Computed values

According to v2-sregTM, TiCr₂NbO₈ in C222, no. 21 (pressurized to 6 GPa) has a density of states within about 0.4 eV of the Fermi level of 0.198 states/eV per atom, a spin polarisation near the Fermi level of 99.80 % and a largest spin moment on one atom of 2.367 μB.
According to HSE06, Hf₅Ti₃Ta₆ in Pm, no. 6 has a density of states within about 0.4 eV of the Fermi level of 0.811 states/eV per atom.
At the MS-B86bl level, Co2AgCu in R-3m (spins parallel) shows a density of states within about 0.4 eV of the Fermi level of 0.598 states/eV per atom, a spin polarisation near the Fermi level of -50.75 % and a largest spin moment on one atom of 1.851 μB.
According to PBEsol, L10 RhMn has a density of states within about 0.4 eV of the Fermi level of 1.158 states/eV per atom, a shear modulus (Hill average) of 136.9 GPa, a Young's modulus (Hill average) of 332.7 GPa, a largest spin moment on one atom of 2.499 μB, a Poisson's ratio (Hill average) of 0.216 and a longitudinal speed of sound in a polycrystal of 6.021 km/s. Experimentally, RhMn (P4/mmm) has an ordered moment of 2.3 μB (tetragonal CuAu (L1_0) type, for Mn, 77 K, neutron diffraction).
According to MS-B86bl, In₅AlN₃Sb₃ in P3m1, no. 156 has a density of states within about 0.4 eV of the Fermi level of 0.305 states/eV per atom.
At the HISS+SOC level, Sc₆CuTeSe in P6̄, no. 174 shows a density of states within about 0.4 eV of the Fermi level of 0.635 states/eV per atom.
At the GFN1-xTB (tight binding) level, Ge4Si5C3 in Cm (at 4 GPa) shows a density of states within about 0.4 eV of the Fermi level of 0.425 states/eV per atom.
According to r²SCAN, Ca₂In in Pnma, no. 62 (biaxially strained by -1% in the (001) plane) has a density of states within about 0.4 eV of the Fermi level of 0.722 states/eV per atom, an energy relative to the unstrained cell of 1.482 meV/atom and a mean in-plane stress, positive in tension of -0.646 GPa.
According to PBEsol, Al6N3P2As in Pmm2 has a density of states within about 0.4 eV of the Fermi level of 0.150 states/eV per atom.
According to rev-vdW-DF2, Ti₃VS₃Se₅ in P3m1, no. 156 (remark: doubtful: the average over energy may be far from the value at the Fermi level itself, and can even change the other way) has a density of states within about 0.4 eV of the Fermi level of 0.497 states/eV per atom.
According to OFR2, TiSn₃S₄Te₄ in C2, no. 5 has a density of states within about 0.4 eV of the Fermi level of 0.392 states/eV per atom.
At the r²SCAN level, Pd₇LiCu₄ in Pmm2, no. 25 shows a density of states within about 0.4 eV of the Fermi level of 0.689 states/eV per atom.
At the r²SCAN level, Rh4NiAuZn6 in I4/mmm shows a density of states within about 0.4 eV of the Fermi level of 0.396 states/eV per atom.
At the r²SCAN level, Si₂CGe in Cm, no. 8 (+1.5% biaxial strain in (001), no Poisson relaxation) shows a density of states within about 0.4 eV of the Fermi level of 0.073 states/eV per atom and a mean in-plane stress, positive in tension of 4.149 GPa.
At the r²SCAN level, Pt₃Ni₅Ge₃Si₅ in Cm, no. 8 shows a density of states within about 0.4 eV of the Fermi level of 0.301 states/eV per atom.
At the optPBE-vdW level, PtCu15 in P-6m2 shows a density of states within about 0.4 eV of the Fermi level of 0.349 states/eV per atom.
At the rev-vdW-DF2 level, Sn₅S₆Te₄ in P3m1, no. 156 (biaxially strained by -0.8% in the (0001) plane) shows a density of states within about 0.4 eV of the Fermi level of 0.422 states/eV per atom and a mean in-plane stress, positive in tension of -0.752 GPa.
According to optB88-vdW, Ti2NbSnS8 in P2/m has a density of states within about 0.4 eV of the Fermi level of 0.347 states/eV per atom.
At the N12 level, Ti2TaNb5 in P42/mmc (on the lattice of Ti2TaMo5) shows a density of states within about 0.4 eV of the Fermi level of 1.424 states/eV per atom.
At the N12 level, Au₅Co in Cmmm, no. 65 (ferromagnetic order) shows a density of states within about 0.4 eV of the Fermi level of 0.727 states/eV per atom, a spin polarisation near the Fermi level of -60.30 % and a largest spin moment on one atom of 1.587 μB.
At the r²SCAN level, Ni₅Cu₃In₄ in P3m1, no. 156 (fixed Ni₅Ag₃In₄ cell) shows a density of states within about 0.4 eV of the Fermi level of 0.626 states/eV per atom.
At the PBEsol+SOC level, LuB₁₂ in Fm3̄m, no. 225 shows a density of states within about 0.4 eV of the Fermi level of 0.074 states/eV per atom.
At the r²SCAN level, Cr₂BiTe₆ in P3̄1m, no. 162 (ferromagnetic order) shows a density of states within about 0.4 eV of the Fermi level of 0.479 states/eV per atom, a spin polarisation near the Fermi level of 1.77 % and a largest spin moment on one atom of 2.761 μB.
At the HSE06 level, HfTi₂Si₃ in P1̄, no. 2 shows a density of states within about 0.4 eV of the Fermi level of 0.309 states/eV per atom.